{"compound": "Bi3Y4", "space_group": "I-43d", "system": "antimony-for-bismuth substitution (Sb_Bi), site fraction 1/12", "method": "PET-MAD-S 1.6 (machine-learned potential)", "ΔE_sub [eV]": -0.56}
{"compound": "HfTi3Ge2Si6", "space_group": "C2", "system": "As substituting for Ge (10-fold site), 1 in 6", "method": "DFT (PBEsol)", "ΔE_sub [eV]": -0.35}